First-principles data

TaLaRa₂O₆ (No. 12) | r2SCAN | formation energy -3.3 eV/atom
Mg₅As₃H (No. 215) | r²SCAN+rVV10 | formation energy -0.4 eV/atom
Ir₃ZrB (No. 221) | PBE | formation energy -0.6 eV/atom
Fe₂OF₄ (No. 10) | r²SCAN+U | formation energy -2.4 eV/atom
LuPaPt2 (Pmc21) | r2SCAN | formation energy -1.2 eV/atom
Li3Y3FeGe2 (P-62m) | PBE | formation energy -0.3 eV/atom
Tb₃LaO₆ (No. 146) | r2SCAN | formation energy -3.8 eV/atom
CsBaP7 (P21/m) | r²SCAN+rVV10 | formation energy -0.6 eV/atom